First-principles data

| Compound | Case | Method | Remark | Result |
|---|---|---|---|---|
| bare Si(100), with buckled dimers (p(2×2)) | band of the wag of CH2 bonded to C and N (mixed with the umbrella of CH3 bonded to C; 3 modes per cell) at the reacting site after the step Hf(NEtMe)4 → Hf(NEtMe)3* + NEtMe*, 1.2 nm² cell | rev-vdW-DF2 | not checked against measurements; the product may have lower forms | infrared band strength per cell for out-of-plane polarisation 9.7 km/mol |
| amorphous SiO₂ surface model (OH coverage = 4.1 nm⁻²) | band of the umbrella of SiH3 bonded to O (one mode per cell) at the reacting site before the step O-H* + O-SiH3* → (O)2SiH2* + H2 (earlier: SiH3(NiPr2) binds at O-H and loses NiPr2 as HNiPr2), cell area 1.5 nm² | PBEsol | not checked against measurements; one small patch, and a learned potential made the glass; rough, from few k-points | per-cell infrared absorption intensity summed over x and y in the surface plane 39 km/mol |